When a single adatom of Mo on Al(111) with one quarter of its top-layer sites taken by Mg is calculated with r2SCAN+rVV10 (remark: the adatom is metastable, as it's lower once it enters or rearranges the surface; functionals disagree on its spin; the added element's arrangement is assumed), the d_min(adatom–Al) at the lowest-energy adsorption site is 2.51 Å, the Δz from the clean surface's topmost atom, at the most stable binding site is 1.40 Å and the magnitude of the Hirshfeld atomic spin population N↑ − N↓ of the adatom at the minimum-energy site is 2.50 μB.